Calculated properties

Task: estimate the r²SCAN result for InRh7 (space group Fm-3m, cubic).
Answer: ε2 at 0.5 eV excluding the intraband (Drude) term 128, ε2 at 0.75 eV excluding the intraband (Drude) term 59, ε2 at 1 eV excluding the intraband (Drude) term 55, ε2 at 1.25 eV excluding the intraband (Drude) term 54, ε2 at 1.5 eV excluding the intraband (Drude) term 39 and ε2 at 2 eV excluding the intraband (Drude) term 19

Task: estimate the r²SCAN result for La4Pd5Pt2 (space group P2/m, monoclinic).
Answer: ε2 at 0.5 eV excluding the intraband (Drude) term 49, ε2 at 0.75 eV excluding the intraband (Drude) term 25, ε2 at 1 eV excluding the intraband (Drude) term 22, ε2 at 1.25 eV excluding the intraband (Drude) term 21, ε2 at 1.5 eV excluding the intraband (Drude) term 15 and ε2 at 2 eV excluding the intraband (Drude) term 14

Q: What does r2SCAN+rVV10 give for Au3Bi2Sn2 (space group C2/m, monoclinic)?
A: The ε2 at 0.5 eV excluding the intraband (Drude) term is 99, the ε2 at 0.75 eV excluding the intraband (Drude) term is 91, the ε2 at 1 eV excluding the intraband (Drude) term is 64, the ε2 at 1.25 eV excluding the intraband (Drude) term is 46, the ε2 at 1.5 eV excluding the intraband (Drude) term is 35 and the ε2 at 2 eV excluding the intraband (Drude) term is 25.

Task: estimate the r²SCAN result for Ca2CuRh (space group Amm2, orthorhombic).
Answer: ε2 at 0.5 eV excluding the intraband (Drude) term 72, ε2 at 0.75 eV excluding the intraband (Drude) term 36, ε2 at 1 eV excluding the intraband (Drude) term 28, ε2 at 1.25 eV excluding the intraband (Drude) term 20, ε2 at 1.5 eV excluding the intraband (Drude) term 19 and ε2 at 2 eV excluding the intraband (Drude) term 14

Q: What does r²SCAN give for CaGaRu (space group P4/nmm, tetragonal)?
A: The ε2 at 3 eV excluding the intraband (Drude) term is 12 and the ε2 at 5 eV excluding the intraband (Drude) term is 5.8.

Task: estimate the r2SCAN+rVV10 result for Ba5GeBr5 (space group C2/m).
Answer: ε2 at 3 eV excluding the intraband (Drude) term 2.3 and ε2 at 5 eV excluding the intraband (Drude) term 2.4

Q: What does r²SCAN give for SrNiZn11 (space group C2/m)?
A: The ε2 at 0.5 eV excluding the intraband (Drude) term is 139, the ε2 at 0.75 eV excluding the intraband (Drude) term is 70, the ε2 at 1 eV excluding the intraband (Drude) term is 42, the ε2 at 1.25 eV excluding the intraband (Drude) term is 32, the ε2 at 1.5 eV excluding the intraband (Drude) term is 25 and the ε2 at 2 eV excluding the intraband (Drude) term is 26.

Task: estimate the r²SCAN result for CuLu3Ru2 (space group P4/mmm, tetragonal).
Answer: ε2 at 0.5 eV excluding the intraband (Drude) term 55, ε2 at 0.75 eV excluding the intraband (Drude) term 36, ε2 at 1 eV excluding the intraband (Drude) term 25, ε2 at 1.25 eV excluding the intraband (Drude) term 20, ε2 at 1.5 eV excluding the intraband (Drude) term 16 and ε2 at 2 eV excluding the intraband (Drude) term 12